We ran r2SCAN on Sn diffusion along the coincidence interface of Rh(111) with Ti-terminated TiN(111) (matched at 16:13 surface cells, rotated by 13.9°, TiN strained by -0.4% and -0.4%) (remark: this method missed its lab check; an idealized interface; metastable, as the host can rebuild around the defect) and found that its energy of the pair of substitutional Sn and a vacancy on Rh sites above the most stable state of Sn there is 1.20 eV.